Calculated properties

[BEEF-vdW on rev-vdW-DF2 geometries] (100) face of bare copper, ordered monolayer of the thiol C18H38S (R-SH → RS* + ½ H2, R = octadecyl), areal density 3.94 nm⁻², 1-molecule supercell (remark: not checked against measurements): surface work function prior to functionalisation = 4.73 eV